Within r²SCAN on r²SCAN+rVV10 geometries, a surface Hf atom (bonded to 7 O; 1.8 Å below the adsorbate-free surface's top heavy atom) beside reacted HCOOH (split into CHO2 (on Hf) and H (on O)) on monoclinic HfO$_{2}$($\bar{1}$11) hydroxylated to 2.3 bridged and 2.3 terminal OH groups/nm² (at a coverage of 0.76/nm²) (remark: other products may be lower) is found to have a Bader charge on Hf in the ground state of 2.67 e and a Bader charge of Hf with the core hole (hole charge included) of 2.81 e. one Hf atom on suspended graphene with a V2 defect whose 4 dangling-bond atoms are exchanged alternately for N and O (in its adsorbed configuration) was studied in r²SCAN+rVV10, where its Bader effective charge of Hf, positive for electron loss equals 2.34 e, its Hirshfeld magnetic moment of Hf equals 0.00 μ_B, its total spin moment of the cell equals 0 μ_B, its closest Hf–O distance equals 1.96 Å, its closest Hf–N distance equals 2.06 Å and its closest Hf–C distance equals 2.28 Å. Within r²SCAN on r²SCAN+rVV10 geometries, a Hf atom (in Cl3Hf; bonded to 3 Cl, and to 3 N of the surface) of the adsorbed product of the step HfCl4 → HfCl3* + Cl* on bare β-Si3N4(0001) (coverage 0.67 per nm²) (remark: the surface is metastable, as it has a lower form; the product may have lower forms; less sure, as electrons probably drifted into a level that the hole pulls down) is found to have a Bader charge of Hf with the core hole (hole charge included) of 2.34 e and a ΔN$_{Bader}$ of the adsorbate (core-hole state minus ground state, overestimates charge transfer) of 0.81. A N substitutional on O next to a Ga substitutional on Hf in HZO (Pc, No. 7) (polar orthorhombic phase, alternating Hf/Zr (001) layers, charge state -2, O site coordinated by 2 Hf (2.12–2.24 Å) and 2 Zr (2.15–2.26 Å)) was studied in DFT (r2SCAN), where its Bader charge on a single Hf atom at 2.8 Å from the defect centre equals 2.63 e, its Bader charge on a single Zr atom at 2.8 Å from the defect centre equals 2.62 e, its Bader charge on a single O atom at 2.9 Å from the defect centre equals -1.33 e, its Bader charge on a single O atom at 3.0 Å from the defect centre equals -1.32 e, its Bader charge on a single O atom at 3.3 Å from the defect centre equals -1.35 e and its Bader charge on a single O atom at 3.4 Å from the defect centre equals -1.33 e.